Computed values

With LAK ΔSCF on r²SCAN geometries, we obtain for a Ga atom (neighbours O at 1.81, 1.89 and 1.89 Å; H at 1.59 Å; nearest metal Ga at 3.12 Å; 1.59 Å from the defect) at an O vacancy holding one H (charge +1; as H on metal; the missing O was bonded to 3 Ga; nearest metals Ga at 1.8 Å, Ga at 1.9 Å, Ga at 2.2 Å, Ga at 3.6 Å and Ga at 3.8 Å) in amorphous InGaO_x (In/Ga = 1/5) (remark: not checked against measurements; a learned potential made the glass; without the cell's charged background, about 0.2 eV higher per unit of positive charge) a gallium 2p core-level binding energy minus its mean value in the film without defects of 0.24 eV. With r²SCAN ΔSCF, we obtain for a Ga atom (neighbours O at 1.89, 1.90, 1.97 and 1.99 Å; H at 1.70 Å; nearest metal Zn at 2.76 Å; 1.7 Å from the defect) at an O vacancy with one H 2.4 Å away (charge -1; as H on metal; the missing O was bonded to 3 Ga; the metals nearest to the vacant site are Ga at 1.5 Å, Ga at 1.7 Å, Ga at 2.1 Å, Ga at 3.1 Å and Zn at 3.4 Å) in amorphous GaZnO_x (Ga/Zn = 5/1) (remark: not checked against measurements; a learned potential made the glass; metals trap two of the electrons; without the cell's charged background, about 0.2 eV higher per unit of positive charge) a gallium 2p core-level binding energy minus its mean value in the film without defects of -0.26 eV.